RPBE on rescaled PBEsol geometries gives the solute Au on the (111) surface of Ni (Fm-3m, No. 225) (stepped (557) surface, unreconstructed, close-packed {100}-faceted steps, 12.0 Å terraces, atomic Au adsorbed at fcc terrace sites 7.3 Å apart parallel to the step) a magnetic moment on the Au atom of 0.1 μ_B.